r2SCAN gives the (0001) surface of Sc4Hf3Ge2N10 in P-3m1 a surface energy of 0.1 J/m2.

HSE06 predicts that SrTa2O6 in C2/m has a calculated band gap of 5.8 eV. Measurements on SrTa2O6 (phase not stated) find a band gap of 4.4 eV (powder).

HSE06 with independent particles, at long wavelengths gives rock-salt SrTe in Fm-3m (wavelength: 589) a long-wave refractive index by independent particles on HSE06's bands of 2.30 and a long-wave birefringence by independent particles on HSE06's bands of 0.000. Experiment gives it a refractive index of 2.408 (at 589 nm).

r2SCAN gives tetragonal AlZn₂AgO₄ in I4̄2m a lattice thermal conductivity along a at 300 K by the Boltzmann equation in r2SCAN of 4.56 W/(m K), a lattice thermal conductivity along b at 300 K by the Boltzmann equation in r2SCAN of 4.56 W/(m K), a lattice thermal conductivity along c at 300 K by the Boltzmann equation in r2SCAN of 3.66 W/(m K), a free path beyond which half of the heat is carried at 300 K by the Boltzmann equation in r2SCAN of 12.6 nm, a mean lattice thermal conductivity with one isotope of each element at 300 K by the Boltzmann equation in r2SCAN of 4.35 W/(m K) and a share of the heat-carrying phonons' scattering that is by four-phonon collisions at 300 K by the Boltzmann equation in r2SCAN of 22.2 %.

r²SCAN+rVV10 predicts that the orthorhombic KHTe (302) surface in Pbca has a surface energy of 0.2 J/m2.

r2SCAN predicts that Zr2WN2 in P4/nmm has a volume of 13 Å³/atom.

HSE06+D3 gives orthorhombic BiP in Pnma a formation energy of 0.1 eV/atom.

the bands' velocities (r²SCAN, with PBEsol's spin-orbit correction) predicts that NiAs-type ScTe in P63/mmc (spin-orbit: if heavy) has a plasma energy in r2SCAN, with any correction for spin-orbit coupling of 3.12 eV.

r2SCAN predicts that HgCdTe2 in P3m1 has a formation energy of -0.4 eV/atom.

r2SCAN predicts that monoclinic InBi₂AgS₅ in C2/m has a density of 6.22 g/cm³, an energy above competing phases of 21 meV/atom and a cohesive energy of 3.21 eV/atom.

r²SCAN+rVV10 predicts that Mn2Sb2S5 in C2/m has a shear modulus of 25 GPa and a Young's modulus of 66 GPa.

r2SCAN predicts that triclinic NbTaZnO₆ in P1 (gap: HSE06, wavelength: 589, thickness: 500) has a calculated Kane energy of the transition across the least direct gap of 0.24 eV.

HSE06 gives orthorhombic Al₃MgSiP₅ in C222₁ a calculated least direct gap of 2.40 eV.

r²SCAN, for the best-conducting or the mean polarisation predicts that tetragonal Al₃Ti in I4/mmm (remark: above a zero of ε1 at 0.92 eV that is too damped to count) has an energy of the lowest plasmon for the best-conducting or the mean polarisation of 16.68 eV.

r²SCAN+rVV10 predicts that tetragonal Ga₂Zn₄Te₅ in I4₁/amd has a density of 5.59 g/cm³, an energy above competing phases of 16 meV/atom and a cohesive energy of 2.75 eV/atom.

HSE06, on the structure from r²SCAN+U gives Fe4B6O13 in Cc an electronic permittivity of 2.91.

HSE06+D3 gives hexagonal WHgSe₂ in P6̄m2 a calculated least direct gap of 1.07 eV and a density of 10.66 g/cm³.

r²SCAN+rVV10 predicts that rhombohedral AcKTe₂ in R3̄m has a volume of 41 Å³/atom.

r2SCAN predicts that tetragonal Sn₂PtPdZr₂ in P4̄m2 has a density of 9.27 g/cm³, an energy above competing phases of 1 meV/atom and a cohesive energy of 5.60 eV/atom.

PET-MAD, in a cluster expansion on structures that the potential relaxed and DFT didn't gives rhombohedral TcZr₈ in R3̄ an ordering energy by a learned potential's cluster expansion of 57 meV per atom.

Meep, on r²SCAN predicts that Ta3Re2Au5 in P4/mmm has a wire-grid extinction ratio at 365 nm of 31.8 dB and a wire-grid transmittance at 365 nm of 66 %.

r2SCAN gives the hexagonal MgLa₃Sb₅ (0001) surface in P6₃/mcm a surface energy of 0.5 J/m2.

r2SCAN gives the rhombohedral ScAuS₂ (011̄5) surface in R3̄m a surface energy of 0.6 J/m2.

r2SCAN gives Be3V2O8 in C2 a shear modulus of 55 GPa and a Young's modulus of 144 GPa.